Calculated properties

Q: What does DFT-r2SCAN give for SnFe8Zr3 (space group R3m, no. 160)?
A: The μ_0M is 1.05 T and the spin polarisation P(E_F) is -21 %.